Simulation summary

Crystal & Symmetry & System & Functional & Result \\
\hline
TaWMo3N5 & P3m1 & Mn substituting for W, 1 in 4 & SCAN+rVV10 & DOS within ~0.4 eV of E$_F$ 0.435 states/eV per atom; spin polarisation of the electronic states near the Fermi level 2.74 %; largest on-site spin moment 3.765 μ_B \\
Pd$_5$GaP & P4/mmm & - & optB88-vdW & DOS within ~0.4 eV of E$_F$ 0.185 states/eV per atom \\
Ir$_2$CuZn$_5$ & I4/mmm & Rh incorporated on the Ir sublattice, 1 of 8 replaced & r²SCAN+D3(BJ)-ATM+SOC & DOS within ~0.4 eV of E$_F$ 0.325 states/eV per atom \\
YPd$_5$Sn & P4/mmm & Sc incorporated on the Y sublattice, 25% Sc-doped & WC & DOS within ~0.4 eV of E$_F$ 0.224 states/eV per atom \\
LaPd$_2$SbP & Cmme & Li incorporated on the Pd sublattice (5-fold site), 1 of 12 replaced & HSE06 & DOS within ~0.4 eV of E$_F$ 0.312 states/eV per atom \\
WC-type ruthenium monoboride & - & Pb incorporated on the Ru sublattice, 1 of 18 replaced & r2SCAN & DOS within ~0.4 eV of E$_F$ 0.312 states/eV per atom \\
Ca$_2$Ir$_2$GeSi & P4mm & neutral H in an interstitial position, 24-atom host supercell & r2SCAN & DOS within ~0.4 eV of E$_F$ 0.403 states/eV per atom \\
Sc$_4$GeN$_3$ & P6$_3$/mmc & - & v2-sregTM & DOS within ~0.4 eV of E$_F$ 0.186 states/eV per atom \\
AuIn$_2$ & Fm$\bar{3}$m & - & MGGAC & DOS within ~0.4 eV of E$_F$ 0.328 states/eV per atom \\
YRh$_4$Si$_2$ & P4$_2$/mnm & Sb incorporated on the Si sublattice, 1 of 8 replaced & HSE06 & DOS within ~0.4 eV of E$_F$ 0.412 states/eV per atom \\
Y$_5$Si$_3$ & P6$_3$/mcm & Sb incorporated on the Si sublattice, 1 of 12 replaced & r²SCAN+SOC & DOS within ~0.4 eV of E$_F$ 0.575 states/eV per atom \\
ScPt6Zn & P4/mmm & - & PBEsol & DOS within ~0.4 eV of E$_F$ 0.666 states/eV per atom \\
LaCoGa6 & P4/mmm & neutral La-on-Co antisite, 32-atom cell & PBEsol & DOS within ~0.4 eV of E$_F$ 0.420 states/eV per atom \\
Mn$_6$Co$_5$Ni & Immm & - & HISS & DOS within ~0.4 eV of E$_F$ 0.503 states/eV per atom; spin polarisation of the electronic states near the Fermi level -65.64 %; largest on-site spin moment 3.758 μ_B \\
Hf$_2$GeSb & P6$_3$/mmc & - & HSE06 & DOS within ~0.4 eV of E$_F$ 0.384 states/eV per atom \\
Sc$_2$PtPd & Fm$\bar{3}$m & neutral antisite Pd on the Pt sublattice, 32-atom host supercell & LDA & DOS within ~0.4 eV of E$_F$ 0.705 states/eV per atom \\